Mg$_2$VO$_4$ (Fd-3m) (spins ferromagnetic) was studied in PBE+U, where its magnetization M equals 0.14 μ_B/atom. YVO$_3$ (Imma) (+2% uniaxial strain along [010], other dimensions held) was studied in GGA-PBE, where its magnetization M equals 0.40 μ_B/atom. In experiments on Ni0.8Mn0.2 (alloy), the saturation moment per atom is 0.43 μB (96 K, at elevated temperature, not extrapolated to 0 K, magnetization). Within GGA-PBEsol, MnNi$_4$ (R-3m) is found to have a magnetization M of 0.36 μ_B/atom. RbYCr$_2$O$_6$ (P4/mmm) (-1.2% uniaxial strain along [100]) was studied in HSEsol, where its magnetization M equals 0.40 μ_B/atom. Within PBE+U, Eu$_4$In$_2$C (I4$_1$/amd) is found to have a magnetization M of 4.09 μ_B/atom. Within r²SCAN, Pb$_2$MnNiO$_5$ (Ima2) is found to have a magnetization M of 0.56 μ_B/atom. Mn$_2$FePd$_3$ (Cmmm) was studied in GGA-PBE, where its magnetization M equals 1.78 μ_B/atom. Within revPBE, CdCrO$_2$ (P2$_1$/m) is found to have a magnetization M of 0.89 μ_B/atom. Experiment gives Ni0.75Pt0.25 (alloy) a saturation moment per atom of 0.44 μB. Within LDA, Ni$_3$Pt (R-3m) is found to have a magnetization M of 0.53 μ_B/atom. Within HSE06, MnZnTe$_2$ (Cm) (+1.5% biaxial strain in the (010) plane) is found to have a magnetization M of 0.00 μ_B/atom. Within GGA-PBE, AgNi$_2$Al (P3m1) (-3.6% biaxial strain in the (10-10) plane, other dimensions held) is found to have a magnetization M of 0.05 μ_B/atom. Experimentally, Mn2Sb (P4/nmm) has a saturation moment per atom of 0.633 μB. tetragonal Mn2Sb (P4/nmm) was studied in r²SCAN, where its magnetization M equals 0.00 μ_B/atom. Within HSE06, MnPSe$_3$ (R-3) (at 2 GPa) is found to have a magnetization M of 0.00 μ_B/atom. CrNi$_3$ (R-3m) was studied in r²SCAN, where its magnetization M equals 0.43 μ_B/atom. Within GGA-PBEsol, Ba$_3$VMnO$_8$ (R3m) is found to have a magnetization M of 0.15 μ_B/atom. Within PBE+U, Eu3ZrBi3Sb2 (P63/mcm) is found to have a magnetization M of 0.78 μ_B/atom. Within GGA-PBE, 2H-BaMnO3 (P63/mmc) (at 1.5 GPa) (remark: not the ground state) is found to have a magnetization M of 0.60 μ_B/atom. MnCo$_7$ (P4/mmm) (+3% biaxial strain in the (001) plane) was studied in r2SCAN+rVV10, where its magnetization M equals 2.04 μ_B/atom. Within PBE+U, SrMnInF$_7$ (C2/c) is found to have a magnetization M of 0.00 μ_B/atom. La$_2$Co$_3$ (Cmce) (+2% biaxial strain in the (001) plane, other dimensions held) was studied in GGA-PBE, where its magnetization M equals 0.42 μ_B/atom. MnFeNi$_6$ (P4/mmm) was studied in WC, where its magnetization M equals 1.23 μ_B/atom. Within GGA-PBEsol, MnCo$_3$Ni (R3m) (at 4 GPa) is found to have a magnetization M of 0.84 μ_B/atom. ScTiAl$_2$O$_6$ (P-3m1) was studied in GGA-PBE, where its magnetization M equals 0.10 μ_B/atom. Within HSEsol, Ba$_2$Mn$_3$As$_2$O$_2$ (I4/mmm) (on the lattice of Ba2Zn3As2O2) is found to have a magnetization M of 1.57 μ_B/atom.